First-principles data

Q: What does GGA-PBEsol give for LiTaS3 in R3c (remark: doubtful)?
A: The mean electronic dielectric constant ε_∞ is 19.34 and the static refractive index n(0) averaged over directions is 4.398.

Task: estimate the GGA-PBEsol result for InGaN₂ in R3̄m (+1.6% (101̄0) biaxial strain) (remark: doubtful).
Answer: mean electronic dielectric constant ε_∞ 10.12 and static refractive index n(0) averaged over directions 3.180

Q: What does GGA-PBEsol give for Cs₂OsO₂F₄ in C2/m (remark: doubtful)?
A: The mean electronic dielectric constant ε_∞ is 2.771 and the static refractive index n(0) averaged over directions is 1.665.

Task: estimate the AK13 result for Th₂N₂Se in P3̄m1 (-1% axial strain in the [11̄00] direction).
Answer: mean electronic dielectric constant ε_∞ 7.143 and static refractive index n(0) averaged over directions 2.673

Q: What does r2SCAN+D4 give for Ba₂MgB₂O₆ in R3̄m?
A: The mean electronic dielectric constant ε_∞ is 3.288, the static refractive index n(0) averaged over directions is 1.813 and the linear birefringence (e-ray index minus o-ray index) is -0.116.

Task: estimate the r²SCAN result for Al3GaS2Se4 in Cm.
Answer: mean electronic dielectric constant ε_∞ 4.514 and static refractive index n(0) averaged over directions 2.125

Task: estimate the GGA-PBEsol result for Ba₂CaWO₆ in C2/m.
Answer: mean electronic dielectric constant ε_∞ 4.585 and static refractive index n(0) averaged over directions 2.141

Task: estimate the GGA-PBEsol result for MgZrIrIn in F-43m (+3% uniaxial strain along [110], other dimensions held) (remark: doubtful).
Answer: mean electronic dielectric constant ε_∞ 21.12 and static refractive index n(0) averaged over directions 4.595

Task: estimate the LDA result for Cs₂BaCl₂Br₂ in I4/mmm.
Answer: mean electronic dielectric constant ε_∞ 2.590, static refractive index n(0) averaged over directions 1.609 and linear birefringence (e-ray index minus o-ray index) 0.041

Task: estimate the GGA-PBEsol result for K₂CdThTe₃S in Pm.
Answer: mean electronic dielectric constant ε_∞ 6.212 and static refractive index n(0) averaged over directions 2.492

Q: What does r2SCAN+D3(BJ)-ATM give for MgLaLuSiO₆ in R3?
A: The mean electronic dielectric constant ε_∞ is 4.062, the static refractive index n(0) averaged over directions is 2.016 and the linear birefringence (e-ray index minus o-ray index) is -0.029.

Task: estimate the GGA-PBEsol result for MgCdZnSe₃ in R3m (remark: doubtful).
Answer: mean electronic dielectric constant ε_∞ 6.505, mean phonon thermal conductivity κ_ph at a temperature of 300 K 5.147 W/mK, κ_L perpendicular to c at room temperature 5.784 W/mK, κ_L,c(300 K) 3.874 W/mK, isotopically pure lattice thermal conductivity κ_pure at room temperature, averaged over x, y and z 5.301 W/mK and static refractive index n(0) averaged over directions 2.551

Q: What does GGA-PBEsol give for Ag4TiTe4 in I-42m (remark: doubtful)?
A: The mean electronic dielectric constant ε_∞ is 11.09, the mean phonon thermal conductivity κ_ph at a temperature of 300 K is 1.178 W/mK, the κ_L perpendicular to c at room temperature is 1.312 W/mK, the κ_L,c(300 K) is 0.911 W/mK, the isotopically pure lattice thermal conductivity κ_pure at room temperature, averaged over x, y and z is 1.182 W/mK and the static refractive index n(0) averaged over directions is 3.330.

Q: What does r2SCAN+D3(BJ) give for Rb₂CdZrO₄ in I4̄?
A: The mean electronic dielectric constant ε_∞ is 3.143, the static refractive index n(0) averaged over directions is 1.773 and the linear birefringence (e-ray index minus o-ray index) is -0.050.

Q: What does GGA-PBEsol give for AlGa₃Si₂O₁₀ in Pnn2?
A: The mean electronic dielectric constant ε_∞ is 3.165 and the static refractive index n(0) averaged over directions is 1.779.

Q: What does GGA-PBEsol give for CdN₆ in C2?
A: The mean electronic dielectric constant ε_∞ is 3.453 and the static refractive index n(0) averaged over directions is 1.858.

Q: What does GGA-PBEsol give for CdMg₂Zn₂S₂Te₃ in Cm (remark: doubtful)?
A: The mean electronic dielectric constant ε_∞ is 6.803 and the static refractive index n(0) averaged over directions is 2.608.

Task: estimate the r2SCAN+D3(BJ) result for Cs₂SnTeO₆ in R3.
Answer: mean electronic dielectric constant ε_∞ 3.032, static refractive index n(0) averaged over directions 1.741 and linear birefringence (e-ray index minus o-ray index) -0.106

Task: estimate the GGA-PBEsol result for Y₂ScInN₄ in I4/mmm (remark: doubtful).
Answer: mean electronic dielectric constant ε_∞ 11.31 and static refractive index n(0) averaged over directions 3.362

Q: What does GAM give for ScCuTe₂ in P4̄2₁m (remark: doubtful)?
A: The mean electronic dielectric constant ε_∞ is 14.59 and the static refractive index n(0) averaged over directions is 3.820.

Task: estimate the r²SCAN result for Fr2AgGaF6 in Fm-3m.
Answer: mean electronic dielectric constant ε_∞ 2.642, static refractive index n(0) averaged over directions 1.625 and linear birefringence (e-ray index minus o-ray index) 0.000

Task: estimate the EV93 result for BiSbF₆ in Amm2.
Answer: mean electronic dielectric constant ε_∞ 3.367 and static refractive index n(0) averaged over directions 1.835

Q: What does r²SCAN give for CsKPbF₆ in P3m1 (-3% (0001) biaxial strain)?
A: The mean electronic dielectric constant ε_∞ is 2.308, the static refractive index n(0) averaged over directions is 1.519 and the linear birefringence (e-ray index minus o-ray index) is -0.018.

Q: What does r2SCAN+D3(BJ) give for LaNbS₄ in P2/c?
A: The mean electronic dielectric constant ε_∞ is 8.958 and the static refractive index n(0) averaged over directions is 2.993.